DFT results

Q: What does HSE06 give for monoclinic Ag2 F8 Ga1 Sr1 in P2/m?
A: The theoretical min. direct gap is 0.88 eV.

Task: estimate the r²SCAN result for La3Pd3Al in Cmcm.
Answer: L* 80, a* value 0.00, CIE b* 15 and CIELAB chroma 15

Q: What does r²SCAN+rVV10 give for Ba2PdSe in Cmcm?
A: The zz component of the Se electric-field-gradient tensor in its principal axis system is -1.14 ×10²¹ V/m² and the EFG asymmetry parameter η at the Se site is 0.49.

Task: estimate the r²SCAN+SOC result for monoclinic C10H14N4O2 in Cc.
Answer: spin-orbit-induced spin splitting in the valence band 1 meV and energy separation of the spin-split conduction bands 0.00 meV

Task: estimate the r²SCAN result for tetragonal Al3 Cu4 Mg1 in P4/mmm.
Answer: ε2^inter(3 eV) 13 and ε2^inter(5 eV) 5.3

Q: What does r²SCAN give for orthorhombic Ga2 Mg1 Zn5 in Immm?
A: The cell volume per atom is 16.7 Å^3/atom.

Q: What does r²SCAN give for La5IrGe2N in Cmc21?
A: The dNN(La–N) is 2.39 Å, the dNN(Ir–Ge) is 2.71 Å, the dNN(La–Ir) is 2.92 Å and the dNN(La–Ge) is 3.07 Å.

Task: estimate the r²SCAN result for the 99Ru Mössbauer spectrum of tetragonal Ru2 Si2 Tb1 in I4/mmm.
Answer: isomer shift (IS) at the Ru site relative to Ru metal -0.29 mm/s, Mössbauer quadrupole coupling of ruthenium 0.47 mm/s, zz component of the Ru electric-field-gradient tensor in its principal axis system 6.10 ×10²¹ V/m² and EFG asymmetry parameter η at the Ru site 0.00